When MoSi<sub>2</sub> thermal ALD with alternating MoI<sub>4</sub> and Si<sub>3</sub>H<sub>8</sub> pulses, MoI<sub>4</sub> first, on Si-terminated tetragonal MoSi<sub>2</sub>(112) (doses: 10 Pa for 2 s then 100 Pa for 10 s, with 5 s purges) is calculated with a mean-field microkinetic model on RPBE//rev-vdW-DF2 (worse than guessing on published processes) (remark: this model missed its lab check; growth from the precursor alone may be false; some by-products' volatility is assumed; saturation is unsure, as dense layers rebuild the surface; unlimited, CVD-like growth from an endless supply of gas, off the film's composition), the net Mo loading per cycle at T = 400 °C is 2.5 atoms/nm² and the net Si loading per cycle at T = 400 °C is 0.015 atoms/nm².